First-principles data

According to DFT (r2SCAN), TaPd2 in Immm (remark: not checked against measurements) has a Ta s-orbital share of the PDOS at EF of 4 %, a Ta p-state weight in the summed PDOS at EF of 3 %, a Ta-d fraction of the projected DOS at the Fermi energy of 56 %, a Pd s-orbital share of the PDOS at EF of 4 %, a Pd p-state weight in the summed PDOS at EF of 7 % and a Pd-d fraction of the projected DOS at the Fermi energy of 27 %.
According to DFT (r2SCAN), SrAu₅ in #191 (remark: not checked against measurements) has a Sr s-orbital share of the PDOS at EF of 8 %, a Sr p-state weight in the summed PDOS at EF of 2 %, a Sr-d fraction of the projected DOS at the Fermi energy of 6 %, an Au s-orbital share of the PDOS at EF of 38 %, an Au p-state weight in the summed PDOS at EF of 22 % and an Au-d fraction of the projected DOS at the Fermi energy of 25 %.
At the DFT (r2SCAN) level, Mg₂Ni₃P in #166 (remark: not checked against measurements) shows a P p-state weight in the summed PDOS at EF of 11 % and a P-d fraction of the projected DOS at the Fermi energy of 1 %.
According to DFT (r2SCAN), Hf2Ni2Sn in P4/mbm (remark: not checked against measurements; the lattice has imaginary phonons at 295 K in one or more functionals) has a Hf s-orbital share of the PDOS at EF of 4 %, a Hf p-state weight in the summed PDOS at EF of 2 %, a Hf-d fraction of the projected DOS at the Fermi energy of 49 %, a Ni s-orbital share of the PDOS at EF of 3 %, a Ni p-state weight in the summed PDOS at EF of 5 % and a Ni-d fraction of the projected DOS at the Fermi energy of 26 %.
According to DFT (r2SCAN), 4H-elemental silver in #194 (remark: not checked against measurements) has an Ag s-orbital share of the PDOS at EF of 53 %, an Ag p-state weight in the summed PDOS at EF of 30 % and an Ag-d fraction of the projected DOS at the Fermi energy of 17 %.
At the DFT (r2SCAN) level, CaPt₅ in #191 (remark: not checked against measurements) shows a Ca s-orbital share of the PDOS at EF of 2 %, a Ca-d fraction of the projected DOS at the Fermi energy of 1 %, a Pt s-orbital share of the PDOS at EF of 9 %, a Pt p-state weight in the summed PDOS at EF of 4 % and a Pt-d fraction of the projected DOS at the Fermi energy of 84 %.
According to DFT (r2SCAN), Au in Fm-3m (remark: not checked against measurements) has an Au s-orbital share of the PDOS at EF of 44 %, an Au p-state weight in the summed PDOS at EF of 21 % and an Au-d fraction of the projected DOS at the Fermi energy of 35 %.
At the DFT (r2SCAN) level, PdCd in P4/mmm (remark: not checked against measurements) shows a Pd s-orbital share of the PDOS at EF of 20 %, a Pd p-state weight in the summed PDOS at EF of 15 %, a Pd-d fraction of the projected DOS at the Fermi energy of 31 %, a Cd s-orbital share of the PDOS at EF of 16 %, a Cd p-state weight in the summed PDOS at EF of 17 % and a Cd-d fraction of the projected DOS at the Fermi energy of 2 %.
At the DFT (r2SCAN) level, D022 Al3Nb in I4/mmm (D022 structure) (remark: not checked against measurements) shows an Al p-state weight in the summed PDOS at EF of 10 %, an Al-d fraction of the projected DOS at the Fermi energy of 4 % and a Nb-d fraction of the projected DOS at the Fermi energy of 84 %.
According to DFT (r2SCAN), NiZnSb in #216 (remark: not checked against measurements) has a Sb s-orbital share of the PDOS at EF of 3 % and a Sb p-state weight in the summed PDOS at EF of 42 %.
According to DFT (r2SCAN), LiPdIn₂ in #225 (remark: not checked against measurements) has a Li s-orbital share of the PDOS at EF of 1 %, a Li p-state weight in the summed PDOS at EF of 1 %, a Pd s-orbital share of the PDOS at EF of 2 %, a Pd p-state weight in the summed PDOS at EF of 2 %, a Pd-d fraction of the projected DOS at the Fermi energy of 19 % and an In s-orbital share of the PDOS at EF of 18 %.
According to DFT (r2SCAN), Al₄Ca in #139 (remark: not checked against measurements) has a Ca s-orbital share of the PDOS at EF of 4 %, a Ca p-state weight in the summed PDOS at EF of 1 %, a Ca-d fraction of the projected DOS at the Fermi energy of 8 %, an Al s-orbital share of the PDOS at EF of 22 %, an Al p-state weight in the summed PDOS at EF of 62 % and an Al-d fraction of the projected DOS at the Fermi energy of 4 %.
At the DFT (r2SCAN) level, D88 pentatitanium trisilicide (remark: not checked against measurements) shows a Ti s-orbital share of the PDOS at EF of 1 %, a Ti p-state weight in the summed PDOS at EF of 3 %, a Ti-d fraction of the projected DOS at the Fermi energy of 90 %, a Si p-state weight in the summed PDOS at EF of 4 % and a Si-d fraction of the projected DOS at the Fermi energy of 1 %.
According to DFT (r2SCAN), hcp calcium in #194 (remark: not checked against measurements) has a Ca s-orbital share of the PDOS at EF of 13 %, a Ca p-state weight in the summed PDOS at EF of 47 % and a Ca-d fraction of the projected DOS at the Fermi energy of 40 %.
At the DFT (r2SCAN) level, Zr3Al in Pm-3m (remark: not checked against measurements) shows a Zr s-orbital share of the PDOS at EF of 5 %, a Zr p-state weight in the summed PDOS at EF of 4 %, a Zr-d fraction of the projected DOS at the Fermi energy of 82 %, an Al s-orbital share of the PDOS at EF of 1 % and an Al p-state weight in the summed PDOS at EF of 7 %.
According to DFT (r2SCAN), Pd2In3 in P-3m1 (remark: not checked against measurements) has a Pd s-orbital share of the PDOS at EF of 2 %, a Pd p-state weight in the summed PDOS at EF of 3 %, a Pd-d fraction of the projected DOS at the Fermi energy of 29 %, an In s-orbital share of the PDOS at EF of 12 %, an In p-state weight in the summed PDOS at EF of 54 % and an In-d fraction of the projected DOS at the Fermi energy of 1 %.